DFT results

Task: estimate the r2SCAN result for the C11b WSi2(110) / about 10 Å of melt-quenched TaN / C11b WSi2(110) junction (mean of 3 small samples, listed from the bottom up, close-packed rows parallel) (remark: this method missed its lab check; a learned potential made the glass).
Answer: rigid work of separation at the weakest rigid cut 3.84 J m-2 and relaxed W_sep at the weakest rigid cut 2.85 J m-2

Q: What does r2SCAN give for the hcp Ru(0001) / about 10 Å of melt-quenched Ta / hcp Ru(0001) junction (the lowest in energy of 3 small samples, listed from the bottom up, close-packed rows parallel) (remark: this method missed its lab check; a learned potential made the glass; it has moments that may be an artifact)?
A: The rigid work of separation at the weakest rigid cut is 5.16 J m-2, the rigid work of separation (between the lower Ru and the Ta) is 5.71 J/m² and the rigid work of separation (between the Ta and the upper Ru) is 5.67 J/m².

Q: What does r2SCAN give for cleavage along the (0001) plane of silicon dioxide in P3_121, No. 152 (α-quartz structure, cut between atomic planes 0.54 Å apart, with O outermost on both sides) (remark: not checked against measurements)?
A: The unrelaxed cleavage energy (total for both faces) is 7.05 J m-2, the critical cleavage stress σc for rigid separation is 56.9 GPa, the crack opening at the maximum of the traction–separation curve is 0.5 angstrom and the rigid separation energy per cut bond is 4.60 eV.

Task: estimate the PBEsol result for the bcc W(110) metal-to-metal contact with an interfacial layer of melt-quenched W5Si3, ca. 10 Å thick (the lowest in energy of 3 small samples, listed from the bottom up, close-packed rows parallel) (remark: the same calculation in r2SCAN missed its lab check; a learned potential made the glass; the film has at least partly crystallized).
Answer: rigid work of separation at the weakest rigid cut 5.22 J m-2, relaxed W_sep at the weakest rigid cut 4.19 J m-2, W_sep (rigid), lower W to W5Si3 6.48 J m-2 and rigid W_sep between the W5Si3 and the upper W 5.96 J m-2